Simulation summary

Co4FeVS8 (cobalt iron vanadium sulfide) [R3m]; PET-OMat-S (machine-learned potential); ΔH_f: -0.51 eV atom⁻¹
KSnH [P21/m]; BEEF-vdW; ΔH_f: -0.20 eV atom⁻¹
Pb3SnTe3S [Cm]; DFT (PBEsol); ΔH_f: -0.37 eV atom⁻¹
SiGe3N4O2 [P1]; r2SCAN+rVV10 (remark: doubtful: it includes the strain energy of another functional's geometry); ΔH_f: -1.03 eV atom⁻¹
W3TaS2Se4Te2 [P3m1], P3m1 site ordering, fraction of unlike pairs = 4%; HSE06+D3(BJ) (remark: doubtful: it includes the strain energy of another functional's geometry); ΔH_f: -0.61 eV atom⁻¹
Mn2ZnC (manganese zinc carbide) [R-3m]; optB86b-vdW (remark: doubtful: it includes the strain energy of another functional's geometry); ΔH_f: -0.07 eV atom⁻¹
CdGeGa2O5 [P3m1]; rev-vdW-DF2; ΔH_f: -1.42 eV atom⁻¹
WMo2Te6 (tungsten molybdenum telluride) [C2/m]; r2SCAN+rVV10; ΔH_f: -0.12 eV atom⁻¹
GeBiTe3 [P21/m]; r2SCAN+rVV10; ΔH_f: -0.10 eV atom⁻¹
In4SSe5 [C2/m]; DFT (r2SCAN); ΔH_f: -0.62 eV atom⁻¹
Ba2AuN [Cmcm]; DFT (r2SCAN); ΔH_f: -0.71 eV atom⁻¹
Al7P2As3Sb2 [Cm]; OFR2 (remark: doubtful: it includes the strain energy of another functional's geometry); ΔH_f: -0.45 eV atom⁻¹
Ti6W5Co intermetallic [Immm]; SevenNet-l3i5 (machine-learned potential); ΔH_f: -0.19 eV atom⁻¹
InSnSb [I4mm]; hybrid DFT (HSE06) (remark: doubtful: it includes the strain energy of another functional's geometry); ΔH_f: 0.12 eV atom⁻¹
Ca2LaAg2Al7 intermetallic [R-3m]; r2SCAN-L (remark: doubtful: it includes the strain energy of another functional's geometry); ΔH_f: -0.38 eV atom⁻¹
Cu2HgSnSeTe3 [Cm]; SevenNet-0 (machine-learned potential); ΔH_f: -0.21 eV atom⁻¹